{"compound": "chalcopyrite copper indium diselenide", "space_group": "I-42d, No. 122", "system": "Cu-site Fe, 12.5% Fe", "method": "r2SCAN meta-GGA", "net spin moment of the cell [μB]": 3.074, "largest spin moment on one atom [μB]": 2.906}
{"compound": "MoTa2W5", "space_group": "Pbam, No. 55", "system": "neutral W vacancy (site 1 of 3), 32-atom cell", "method": "r2SCAN meta-GGA", "density of states within about 0.4 eV of the Fermi level [states/eV per atom]": 0.512}